Calculations on an isolated slab with 6 metal-atom layers built from bulk P42/nmc HfO<sub>2</sub> in the (001) orientation (indexed on a 3.6 × 3.6 × 5.2 Å cell, with 2 HCl taken up on each face per 25 Å² cell) with r2SCAN on r2SCAN+rVV10 geometries (remark: not checked against measurements; sensitive to the arrangement of H) yield an absolute electrostatic potential energy difference between the vacuum regions on either side of the slab of 0.01 eV.

Calculations on the decomposition of surface-bound CCCHCCHO to surface-bound CCCHCCO and hydrogen adatom on Cu(111) with r2SCAN+rVV10//rev-vdW-DF2 (remark: the same calculation in rev-vdW-DF2 missed its lab check) yield an activation barrier relative to the adsorbed reactant of 0.91 eV.

Calculations on an O atom (bonded to 3 Ga; to 3 Ga and 1 Zn without the defect; 2.71 Å from the defect) at an O vacancy (charge +2; the missing O was bonded to 1 In and 2 Ga; nearest metals Ga at 2.6 Å, In at 2.7 Å, Ga at 3.1 Å, Ga at 3.3 Å and Zn at 3.4 Å) in a-InGaZnO (In:Ga:Zn = 1:4:1) with HSE06 on r2SCAN geometries (remark: such values missed their lab check; a learned potential made the glass; includes a lasting rearrangement of the glass) yield a ¹⁷O quadrupolar coupling constant C_Q of 6.06 MHz.

With r2SCAN, we obtain for the Σ43 (335)[1-10] symmetric tilt grain boundary in rock-salt TiN (remark: not checked against measurements) a separation work with plain, relaxed crystal surfaces as the final state of 3.69 J/m2 and a work of separation of the perfect crystal along the grain boundary planes of 6.27 J/m2.

With r2SCAN+rVV10//rev-vdW-DF2, we obtain for solid Nd(C12H22NO2)3 (C12H22NO2 has SMILES CCC(C=C([O-])C(C)(C)C)=NCCOC) (molecular crystal, space group P-1, 2 formula units per primitive cell) (remark: the same calculation in rev-vdW-DF2 missed its lab check on differences between like compounds) an electronic sublimation energy (no vibrational corrections) of 193.3 kJ mol⁻¹ and an estimated sublimation enthalpy ΔH<sub>sub</sub> at 298 K (static ΔE<sub>sub</sub> − 2RT) of 188.3 kJ mol⁻¹.

Calculations on a Sb substitutional on Si in β-Si<sub>3</sub>N<sub>4</sub> with r2SCAN with HSE06 band edges (remark: this method missed its lab check) yield a maximum stable charge state of 1 e and a lowest stable charge state of -3 e.

With PBE0-D3(BJ)//ωB97X-D3(BJ), we obtain for LaI<sub>2</sub>⁺ formation from gas-phase LaI<sub>3</sub> (e⁻ + LaI<sub>3</sub> → LaI<sub>2</sub>⁺ + I + 2e⁻) (remark: not checked against measurements; includes a large, rough spin-orbit shift) a thermodynamic energy threshold E<sub>thr</sub> at 0 K of 9.78 eV.

Calculations on gaseous SnH2Br2 (name: dibromodihydridotin) with ωB97M-V without VV10//ωB97X-D3(BJ) (remark: not checked against measurements) yield a rotationally averaged electronic polarisability in the static limit of 12.4 Å^3.

Calculations on orthorhombic Cd<sub>2</sub>PdLa in Cmcm (r2SCAN structure, axes a < c < b) with HSE06 + Boltzmann transport with a constant mean free path (remark: the same calculation in r2SCAN missed its lab check; so anisotropic that a polycrystal's value can lie far from the mean) yield a 1/(e·abs(mean R<sub>H</sub>)) at 295 K of 1.86 ×10²² cm⁻³ and a Hall mobility μ<sub>H</sub> at 295 K per nanometer of mean free path of 1.50 cm2/V·s.

With rev-vdW-DF2, we obtain for the band of the antisymmetric Si-C stretch of CH3 bonded to Si (mixed with the rock of CH3 bonded to Si; one mode per cell) at the reacting site after the step SiMe3(NMe2) → SiMe3* + NMe2* on clean p(2×2)-reconstructed Si(100) surface with asymmetric dimers (1.2 nm² cell) (remark: the product may have lower forms) a harm. freq. of 668 cm^-1.

Calculations on the gas-phase EI fragmentation pathway TaFCl<sub>2</sub> + e⁻ → TaFCl + Cl⁺ + 2e⁻ with CCSD(T)//ωB97X-D3(BJ) (remark: not checked against measurements; a ground state's spin is unsure) yield a thermodynamic energy threshold E<sub>thr</sub> at 0 K of 17.75 eV.

With a collision-limit estimate on CCSD(T)//PBE0-D3(BJ) with Lindemann falloff, we obtain for the gas-phase reaction Al(CH3CH(CH2)CH3)2Cl → Al(CH3CH(CH2)CH3)2 + Cl (remark: not checked against measurements) a log10 of an upper bound on the rate constant in s⁻¹ at 300 °C, in 100 Pa of N<sub>2</sub> of -29.6.

Calculations on cubic AlCu<sub>4</sub> in P2<sub>1</sub>3 (r2SCAN structure) with r2SCAN yield a specific Sharvin conductance, (001) plane of 0.419 ×10¹⁵ S/m², a specific Sharvin conductance, (110) plane of 0.417 ×10¹⁵ S/m² and a specific Sharvin conductance, (111) plane of 0.427 ×10¹⁵ S/m².

With r2SCAN+rVV10, we obtain for P42/nmc tetragonal HfO<sub>2</sub> containing 12.5% lanthanum and 12.5% niobium on the metal sites (stress-free, one quasi-random Hf24La4Nb4O64 cell) (remark: not checked against measurements; the tetragonal cell is distorted, and is tetragonal only on average) a polycrystalline bulk modulus in the Hill approximation of 181 GPa and a polycrystalline shear modulus in the Hill approximation of 40 GPa.

With HISS, we obtain for interstitial H in the near-interface region of the Al<sub>2</sub>O<sub>3</sub>/GaN(0001) system (5.1 Å into the amorphous Al2O3 from interface 1, the Ga face, (0001), of GaN against Al2O3, bonded to 1 O at charge +1, bonded to 1 Al at charge -1) (remark: one site in one model; one charge is only metastable; includes a wider rearrangement of the stack; the H stays a proton, with its electrons on the stack's own atoms; the same calculation in HSE06 missed its lab check) an ε(+1/0) − E<sub>VBM</sub>, GaN of 5.63 eV.

With r2SCAN+rVV10, we obtain for the reaction O-[C3H9Si]* + AlEt3 → O-AlEt2* + [C3H9Si]Et (AlEt3 = triethylaluminium) at a full inhibitor layer of (dimethylamino)trimethylsilane (bound by SiMe3(NMe2) + H* → SiC3H9* + C2H7N; 2.8 per nm²) on amorphous SiO<sub>2</sub> surface bearing 4.1 OH groups per nm² (1.45 nm² cell) (remark: one patch of a glass that a learned potential made; the slab has a lower form) a net Bader charge of the reacting O atom at the TS of -1.72 e, a net Bader charge of the reacting Si atom at the TS of 2.85 e, a net Bader charge of the reacting Al atom at the TS of 2.42 e and a net Bader charge of the reacting C atom at the TS of -0.63 e.

With HISS + transition-state theory with a kT/h prefactor, we obtain for a C dangling bond (backed by three Si) near the interface of Al2O3 on 4H-SiC(0001) (1.0 Å into the 4H-SiC from interface 2, the C face, (000-1), of 4H-SiC against Al2O3, total charge 0, reaction: C-H → bare C + H in a nearby bond) (remark: one path at one site in one model; the bonds that change differ from those named; the same calculation in HSE06 missed its lab check) a common logarithm of the forward rate coefficient in s⁻¹, with zero-point correction, at 125 °C of -27.0 and a common logarithm of the forward rate coefficient in s⁻¹, with zero-point correction, at 400 °C of -10.5.

With HISS, we obtain for one N atom replacing one O atom in amorphous In-Ga-Zn oxide (In:Ga:Zn atomic ratio 5:1:6) (at an O site originally bonded to In at 1.99 Å, In at 2.19 Å, In at 2.20 Å, In at 2.24 Å, Fermi level at the conduction band minimum, against ½N2 and ½O2) (remark: a learned potential made the glass; not checked against measurements, and a related check on crystals missed; one site in one model) a ΔE<sub>f</sub> (charge +1) of 6.05 eV and a ΔE<sub>f</sub> (charge -1) of 3.21 eV.

With r2SCAN, we obtain for a Zn atom (bonded to 4 O; to 5 O without the defect; 3.41 Å from the defect) at interstitial H (charge -1; as a hydroxyl; nearest metals Zn at 2.4 Å, Ga at 2.4 Å, Ga at 2.5 Å, Ga at 2.6 Å and In at 2.7 Å) in reduced-density amorphous InGaZnO<sub>4</sub> (ρ = 5.53 g cm⁻³) (remark: such values missed their lab check; a learned potential made the glass; metals trap two of the electrons, and in HSE06 such forms are almost never as stable as charge +1; includes a lasting rearrangement of the glass) a ⁶⁷Zn NMR quadrupolar coupling parameter C_Q of -18.5 MHz and an electric-field-gradient (EFG) asymmetry η of 0.66.

With DLPNO-CCSD(T)/CBS//B3LYP-D4 plus ωB97M-V/SMD solvation, we obtain for the aqueous reaction H2O2 + H16Si10 (SMILES [SiH2]1[SiH]2[SiH2][SiH]3[SiH2][SiH]1[SiH2][SiH]([SiH2]2)[SiH2]3) → H2O + H16OSi10 (SMILES O1[SiH2][SiH]2[SiH2][SiH]3[SiH2][SiH]1[SiH2][SiH]([SiH2]2)[SiH2]3) (undissociated molecules at 1 mol/L in pure water, no explicit solvent) (remark: checked against only a few measurements) a reaction Gibbs energy Δ<sub>r</sub>G at 25 °C of -468.3 kJ mol⁻¹.

Calculations on the gas-phase dissociative ionization e⁻ + Mo(EtCp) → Mo + EtCp⁺ + 2 e⁻ with PBE0-D3(BJ)//ωB97X-D3(BJ) (remark: not checked against measurements; a ground state's spin is unsure) yield a thermodynamic energy threshold E<sub>thr</sub> at 0 K of 9.92 eV.

Calculations on outward O diffusion at Rh(111) (1.8 O atoms/nm², from its most stable site 2.15 to 4.3 Å deep to that up to 2.15 Å deep) with BEEF-vdW on rescaled rev-vdW-DF2 geometries yield an overall ΔE‡ (no ZPE correction) of 1.65 eV.

With HSE06, we obtain for interstitial O in amorphous In2O3 (at a site where it rests at charge 0 as a peroxide ion, with O bonded to In at 2.23 Å, In at 2.31 Å, In at 2.49 Å, and O bonded to In at 2.16 Å, In at 2.43 Å) (remark: a learned potential made the glass; not checked against measurements, and a related check on crystals missed; the RPA puts such levels lower in energy; one site in one model) an E<sub>CBM</sub> - E(2-/0) of 0.43 eV.

With HSE06-D3(BJ)//r2SCAN+rVV10 with a ωB97M-V cluster correction, we obtain for the reaction H* + H* → H2(g) (recombinative desorption) at the two atoms of one dimer (Ge-H and Ge-H) on H-covered Si0.5Ge0.5(001)-2×1, strained to the lattice of Si (−2.0%) (2.36 nm² cell) (remark: not checked against measurements; one random arrangement of the alloy; other bonds change too; the surface rearranged as it relaxed) a reaction energy to the separated products of 1.52 eV, a reaction energy, final state = products on the surface before desorption of 1.43 eV and a desorption energy E<sub>des</sub> (gaseous product) of 0.09 eV.